Computed values

- aluminum gallium phosphide (AlGaP<sub>2</sub>) in P3m1, (0001) biaxial strain, ε = -1%: PBE volume 20.5 Å³ per atom
- PbSiO<sub>4</sub> in I-4: PBEsol volume 18.1 Å³ per atom